Calculated properties

## Tl4HfTiO10 (P21/m)
hybrid DFT (HSE06) results
calculated lowest direct bandgap: 1.72 eV
calculated Eg (with SOC): 1.72 eV
theoretical density: 9.48 g/cm³
decomposition energy ΔEd (compound minus competing phases): 36 meV/atom

## BaAu2Te2 (Fmmm, orthorhombic)
hybrid DFT (HSE06) results
calculated lowest direct bandgap: 1.57 eV
calculated Eg (with SOC): 1.07 eV

## CdZn2Sn3N6 (I-42d)
hybrid DFT (HSE06) results
calculated lowest direct bandgap: 0.98 eV
calculated Eg (with SOC): 0.98 eV

## Sr4Ti2SnO10 (Cmce, orthorhombic)
hybrid DFT (HSE06) results
calculated lowest direct bandgap: 3.53 eV
calculated Eg (with SOC): 3.53 eV
theoretical density: 5.48 g/cm³
decomposition energy ΔEd (compound minus competing phases): 6 meV/atom

## MgZr4O9 (C2/m, monoclinic)
hybrid DFT (HSE06) results
calculated lowest direct bandgap: 5.37 eV
calculated Eg (with SOC): 5.31 eV

## RbLiO (Cmce, orthorhombic)
hybrid DFT (HSE06) results
calculated lowest direct bandgap: 3.72 eV
calculated Eg (with SOC): 3.72 eV
theoretical density: 3.60 g/cm³
decomposition energy ΔEd (compound minus competing phases): -3 meV/atom

## MgCdTeSe (R3m, rhombohedral)
hybrid DFT (HSE06) results
calculated lowest direct bandgap: 1.83 eV

## NbBO4 (I41/amd)
hybrid DFT (HSE06) results
calculated lowest direct bandgap: 4.32 eV
calculated Eg (with SOC): 4.29 eV